Simulation summary

r2SCAN+U shifted to the HSE06 gap gives K3Cr3TiO8 [R-3m] an E_onset (direct absorption, α = 1/μm) of 4.12 eV, a calculated excess of the optical onset over the energy gap of 0.22 eV, an E_onset (direct absorption, α = 10/μm) of 4.49 eV, a direct optical absorption coefficient α at λ = 589 nm of 0.00 per μm and an ideal solar conversion efficiency of a 0.5 micron thick PV cell without phonon-assisted absorption of 0.0 %.

r2SCAN shifted to the HSE06 gap predicts that SnIrTe [#4] has a n(0) of 4.34, a high-frequency relative permittivity of 18.8, a refractive index n (λ = 589 nm) of 4.71, an optical birefringence (λ → ∞) of 0.129, a double refraction for 589 nm light of 0.230 and an E_onset (direct absorption, α = 1/μm) of 1.20 eV.

DFT (r2SCAN) gives SrSeO4 [I41/amd] an occupation n_4p per Se atom of 1.4, a DOS-weighted average of E − E_VBM over occupied Se 4p states of -5.03 eV, an occupation n_2p per O atom of 5.0 and a DOS-weighted average of E − E_VBM over occupied O 2p states of -1.85 eV.

DFT (r2SCAN) gives ZrPd6Si4 [#187] a volume of 14.9 Å3/atom.

DFT (r2SCAN) predicts that BaCu3 [R-3m] has an average QTAIM atomic volume of Ba of 29.6 Å^3 and an average QTAIM atomic volume of Cu of 18.6 Å^3.

r2SCAN+U gives Na2HgMnCl6 [#14] a Vzz at the Na nucleus of 0.50 ×10²¹ V/m², a Na quadrupolar asymmetry parameter ηQ of 0.99, an abs(CQ) for Na of 1.25 MHz, a highest nuclear quadrupole resonance frequency of sodium of 0.718 MHz, a Vzz at the Mn nucleus of 1.22 ×10²¹ V/m² and a Mn quadrupolar asymmetry parameter ηQ of 0.85.

DFT (r2SCAN) gives LaIrAuSn2 [#129] a CIE L* of 74, an a* value of 0.00, a b* (CIELAB color) of 5 and a C* (CIELAB color) of 5.

r2SCAN+rVV10 gives Na3La2NpTe6 [#12] an occupation n_5s per Te atom of 1.7, a DOS-weighted average of E − E_VBM over occupied Te 5s states of -10.30 eV, an occupation n_5p per Te atom of 4.7 and a DOS-weighted average of E − E_VBM over occupied Te 5p states of -1.91 eV.

DFT (r2SCAN) predicts that Pt2SnBi [#59] has an average QTAIM atomic volume of Pt of 22.3 Å^3, an average QTAIM atomic volume of Sn of 18.2 Å^3 and an average QTAIM atomic volume of Bi of 23.7 Å^3.

DFT (r2SCAN) gives YScO2(O2) [Cm] a C44 of 97.6 GPa, a C55 of 109 GPa, a C66 of 72.9 GPa, a C15 of -48.8 GPa, a C25 of 17.1 GPa and a C35 of 7.5 GPa.

r2SCAN+rVV10 predicts that Cs3NaTh2Se6 [#12] has a DOS-weighted average of E − E_VBM over occupied Se 4p states of -0.95 eV.

DFT (r2SCAN) predicts that ScRu2Ga [#123] has a total magnetic moment per atom of 0.09 μB per atom.

DFT (r2SCAN) predicts that ScNiSn [#62] has a mean atoms-in-molecules (AIM) charge on Sc of 1.55 e, a mean atoms-in-molecules (AIM) charge on Ni of -0.91 e and a mean atoms-in-molecules (AIM) charge on Sn of -0.65 e.

DFT (r2SCAN) gives La2Pt2Sb [P4/mbm] a mean atoms-in-molecules (AIM) charge on La of 1.58 e, a mean atoms-in-molecules (AIM) charge on Pt of -1.27 e and a mean atoms-in-molecules (AIM) charge on Sb of -0.62 e.

r2SCAN+rVV10 predicts that C22H18CuN2O18Yb2 [#2] has a magnetization of 0.019 T.

r2SCAN+U gives Ra2Ce2O5 [#55] a volume of 20.5 Å3/atom.

r2SCAN+rVV10 gives NiHfTe [Cmcm] an interband ε2 averaged over 800–2500 nm of 7.9.

r2SCAN+rVV10 gives Rb4AuO [#63] a real permittivity ε′ at 633 nm of 0.88 and an imaginary part of the dielectric function at 633 nm of 1.1.

DFT (r2SCAN) predicts that LaZn2Sn2 [#63] has a Fermi-level DOS projected onto La 5d orbitals (per eV per La atom) of 0.45, a Fermi-level DOS projected onto La 4f orbitals (per eV per La atom) of 0.073, a Fermi-level DOS projected onto Zn 3d orbitals (per eV per Zn atom) of 0.006, a Fermi-level DOS projected onto Sn 5s orbitals (per eV per Sn atom) of 0.024 and a Fermi-level DOS projected onto Sn 5p orbitals (per eV per Sn atom) of 0.31.

r2SCAN + SOC predicts that Ca2V2O7 (calcium pyrovanadate) [#2] has a spin-splitting energy ΔE (VB) of 0.00 meV, a valence-band spin-splitting strength αv of 0.00 eV Å, a conduction-band spin splitting Δc of 0.00 meV and a spin-splitting parameter α of the conduction band of 0.00 eV Å.

r2SCAN+rVV10 gives C12H8ClNO5S [#2] a mean atoms-in-molecules (AIM) charge on C of 0.05 e, a mean atoms-in-molecules (AIM) charge on H of 0.12 e, a mean atoms-in-molecules (AIM) charge on O of -0.99 e, a mean atoms-in-molecules (AIM) charge on N of 0.38 e, a mean atoms-in-molecules (AIM) charge on S of 3.25 e and a mean atoms-in-molecules (AIM) charge on Cl of -0.26 e.

r2SCAN+rVV10 predicts that In3UPu2Te6 [#12] has a largest spin magnetic moment in an atom-centered sphere of 5.06 μB.

DFT (r2SCAN) predicts that Y7IrS5 [#36] has a m(Ir) of 0.03 μB.

DFT (r2SCAN) gives Sc6Co2Ag [#71] a dNN(Co–Co) of 2.19 Å, a minimum scandium–cobalt bond distance d_min of 2.53 Å and a minimum scandium–silver bond distance d_min of 2.85 Å.

DFT (r2SCAN) predicts that Ta12MoO33 [#5] has an electron mass parallel to the b-axis of 0.47 m₀, an electron effective mass me* at 6° from the (001) normal of 1.2 m₀ and an electron m* at 6° relative to the a axis of 2.5 m₀.

DFT (r2SCAN) gives SrCaZnSi3 [#69] an occupation n_3d per Zn atom of 9.9, an occupied Zn 3d band centre relative to EF of -8.22 eV, an occupation n_3p per Si atom of 3.6 and an occupied Si 3p band centre relative to EF of -3.45 eV.

r2SCAN+U+rVV10 gives CsMnPuCl6 [#149] a me* (∥ ab) of 28 m₀.

DFT (r2SCAN) gives SrLa2TeO7 [P21/c] a calculated minimum direct band gap of 3.86 eV and a calculated band gap in the presence of spin-orbit coupling of 3.76 eV.

hybrid DFT (HSE06) gives Na2InAlS4 [#82] a calculated minimum direct band gap of 3.77 eV and a calculated band gap in the presence of spin-orbit coupling of 3.77 eV.

r2SCAN+rVV10 predicts that HgAsS2Br [#11] has an average QTAIM atomic volume of Hg of 23.7 Å^3, an average QTAIM atomic volume of As of 20.6 Å^3, an average QTAIM atomic volume of S of 26.3 Å^3 and an average QTAIM atomic volume of Br of 34.2 Å^3.

DFT (r2SCAN) predicts that Mg5InGa6 [Immm] has a C44 of 13.6 GPa, a C55 of 23.0 GPa and a C66 of 17.0 GPa.

DFT (r2SCAN) predicts that hafnium indium carbide MAX phase has a real permittivity ε′ at 633 nm of 4.0 and an imaginary part of the dielectric function at 633 nm of 17.